Calculated properties

| Compound | Space group | Case | Functional | Remark | Electron affinity χ [eV] |
|---|---|---|---|---|---|
| ErVO4 | I41/amd | (101) surface, ending in Er over 2 O, from the bulk band edges | DFT (r2SCAN) | 4f levels left out | 2.85 |
| Ba3SnP3(001) | P2_1/c, #14 | outermost layer Ba, subsurface Ba and Sn, from the bulk band edges | hybrid DFT (HSE06) | - | 1.46 |